## amorphous In-Ga-Zn oxide (In:Ga:Zn = 1:2:1), Ga atom (neighbours O at 1.84, 1.85 and 1.91 Å; H at 1.64 Å; nearest metal Zn at 2.71 Å; 1.64 Å from the defect) at an O vacancy holding one H (charge +1; as H on metal; the missing O was bonded to 2 In and 1 Ga; nearest metals Ga at 1.9 Å, In at 2.3 Å, In at 2.3 Å, Zn at 3.0 Å and In at 3.7 Å)
r2SCAN ΔSCF results
remark: not checked against measurements; a learned potential made the glass; without the cell's charged background, about 0.2 eV higher per unit of positive charge
core-level Ga 2p binding-energy shift (relative to its element's mean in the defect-free film): 0.20 eV

## Zn monomer at a close-packed step on Rh(100)
transition-state theory on r2SCAN+rVV10 with PBEsol's prefactor results
remark: this method missed its lab check on barriers; the program warned about an electronic state; the slab's magnetism may be an artefact
rate per path of descending the step by a hop (25 °C): 0.0018 s⁻¹
rate per path of descending the step by a hop (100 °C): 2.3 s⁻¹
rate per path of descending the step by a hop (250 °C): 7700 s⁻¹
rate per path of descending the step by a hop (400 °C): 700000 s⁻¹

## amorphous indium gallium oxide with an atomic In:Ga ratio of 1:5, O atom (neighbours Ga at 1.93 Å (which has 5 O), In at 2.02 Å (4 O), In at 2.11 Å (5 O); 3.42 Å from the defect) at interstitial H (charge -1; as H on metal; nearest metals In at 1.8 Å, In at 2.0 Å, Ga at 2.8 Å, Ga at 2.8 Å and In at 3.2 Å)
DFT (r2SCAN) results
remark: such values missed their lab check; a learned potential made the glass; usually not the lowest form at this charge; includes a lasting rearrangement of the glass; the sign means little, as η is near 1
quadrupole coupling C_Q of ¹⁷O: 3.40 MHz
field-gradient asymmetry η: 0.97

## a-SiO2 surface at a coverage of 4.1 OH/nm², band of the torsion of OH bonded to Si (one mode per cell) at the reacting site after the step O-H* + O-MoOCl3* → (O)2MoOCl2* + HCl (earlier: MoOCl4 binds at O-H and loses Cl as HCl), computational cell 1.5 nm² in area
DFT (PBEsol) results
remark: not checked against measurements; one small patch, and a learned potential made the glass; another conformer than in r2SCAN+rVV10; the product may have lower forms; less sure, as it couples to atoms that were held
infrared intensity (per cell, field normal to the surface): 11 km/mol

## bare Mo(110), band of the symmetric C-H stretch of CH2 bonded to C and Zn (one mode per cell) at the reacting site after the step ZnEt2 → ZnEt* + Et*, 1.1 nm² cell
rev-vdW-DF2 results
remark: the product may have lower forms
mean length of the stretching bonds: 1.105 Å

## the aqueous cleavage of the Hf-N bond of Hf(OH)3-NHHf(OH)3 (a cluster model of the oxidised surface of a nitride of Hf) by HF with H3O⁺, 3 further explicit waters, etchant at 1 mol/L, its parts already together, a path on which the metal first binds the new group
PBE0-D3(BJ)/SMD//B3LYP-D4 results
remark: this method missed its lab check; the change with temperature is unreliable; the metal has fewer neighbors than in many solids, so may react far more easily than its film; the metal may hold too few waters; ωB97M-V's barriers on metals are below measured ones; forms with a further bridge, which can be much lower, were left out
log10 of the Eyring rate per bond in s⁻¹ (80 °C, 1 mol/L of preassociated etchant): 3.3

## amorphous indium zinc oxide with an atomic In:Zn ratio of 1:3, O atom (bonded to 4 Zn at 1.88 to 1.99 Å) (the higher in coupling of 2 such), pristine, quenched model 6
LAK on r2SCAN geometries results
remark: such values missed their lab check; a learned potential made the glass; the sign means little, as η is near 1
quadrupole coupling C_Q of ¹⁷O: 1.82 MHz

## a-In–Ga–Zn–O with cation ratio In:Ga:Zn = 5:1:6, In atom (bonded to 5 O; 3.07 Å from the defect) at interstitial H (charge +1; as a hydroxyl; nearest metals In at 2.6 Å, In at 2.6 Å, Zn at 2.7 Å, Zn at 2.7 Å and In at 3.0 Å)
LAK on r2SCAN geometries results
remark: such values missed their lab check, which had only other elements; a learned potential made the glass
quadrupole coupling C_Q of ¹¹⁵In: 262 MHz

## gaseous AlH(NEtMe2), name: (ethyldimethylamine)hydridoaluminium
binary-encounter-Bethe (BEB) theory on G0W0 levels//ωB97X-D3(BJ) results
remark: this method missed its lab check
peak total electron-impact ionization cross section: 18.9 Å²

## protonolysis reaction SiHI2NH2(g) + NH3(g) → SiI2(NH2)2(g) + H2(g)
ωB97M-V//ωB97X-D3(BJ) results
Eckart tunneling factor at the highest transition state (100 °C): 7.2
Eckart tunneling factor at the highest transition state (200 °C): 2.9
Eckart tunneling factor at the highest transition state (300 °C): 2
Eckart tunneling factor at the highest transition state (400 °C): 1.6

## wurtzite BeO in #186, diffusion of oxygen-site carbon via oxygen vacancies, path: the lowest for long-range travel within one plane, charge -2
DFT (r2SCAN) results
remark: not checked against measurements
migration barrier: 5.29 eV

## monoclinic ZrO2 in #14, H_{i}–Ca_{Zr} center, charge 0, spin 1/2, about C1 symmetry, nucleus: O with 2 Zr at 2.09 to 2.14 Å, 1 O at 2.30 Å and 1 Ca at 2.50 Å, with the most spin
hybrid DFT (HSE06) results
remark: this charge is never the stable one
principal ¹⁷O hyperfine value (smallest in size): 45.8 MHz
principal ¹⁷O hyperfine value (middle in size): 47.6 MHz
principal ¹⁷O hyperfine value (largest in size): -254 MHz
core-polarization part of the isotropic ¹⁷O hyperfine coupling: 86.3 MHz

## fluorinated wurtzite ZnO(10-10) with 11.9 F per nm², O atom (bonded to H and C; donating an H bond to F) of intact adsorbed HCOOH, surface coverage 0.75 nm⁻²
HSE06 ΔSCF on r2SCAN+rVV10 geometries results
remark: its lab check passed, but had no case like this; the surface is metastable, as it has a lower form; at best metastable, as a reacted form is lower
core-level O 1s binding energy (from the vacuum level of the adsorbate-free surface, calibrated to one measured line): 540.56 eV
core-level O 1s binding-energy shift (relative to the substrate's own line): 3.31 eV

## missing O atom near the interface of amorphous ZrO2 with amorphous Al2O3, a-Al2O3 side, 5.2 Å from interface 1, site with 3 Al nearest neighbors
TASK results
remark: one site in one model; a metastable level in HSE06; the same calculation in HSE06 missed its lab check
transition level above valence band of amorphous ZrO2 (+1/0): 2.30 eV

## (10-14) facet of FeCl2, reaction Fe* + NH3(g) → Fe(NH3)* at a top Fe atom (originally bonded to 5 Cl), periodic surface cell, 1.50 nm² in area
r2SCAN+rVV10 results
remark: not checked against measurements
reaction energy of the ligand's uptake: -1.09 eV

## a 2-atom Mn cluster on bare Si(100), with buckled dimers (p(2×2)), lowest form found, unreacted with the surface
r2SCAN+rVV10 results
remark: this method missed its lab check
binding energy per atom against free atoms (positive if bound): 3.11 eV